Computed values

compound  space group  system  theory  result
ordered In0.4Ga0.6As0.4Sb0.6  #44  (010)-oriented surface, 8.6 Å thick film  vdW-DF-cx  ionization energy 4.44 eV
TiNb2Ru3  P4/mmm  (110) surface, 4.3 Å film  PET-MAD-S 1.6 (machine-learned potential)  specific surface energy 2.22 J m-2